Within r2SCAN, substitutional scandium on the gallium site in gallium antimonide-I (q = 0) (remark: such values missed their lab check, which had only other elements; one k-point can split like atoms by about 0.3 eV) is found to have an initial-state Sb 3d BE shift vs. the perfect crystal (avg. of 4 atoms, 2.8 Å from defect center) of -0.34 eV, an initial-state Ga 2p BE shift vs. the perfect crystal (avg. of 11 atoms, 4.4 Å from defect center) of 0.01 eV and a Sb 3d binding energy shift relative to defect-free bulk in the initial-state approximation (single atom 5.1 Å from the defect centre) of 0.01 eV.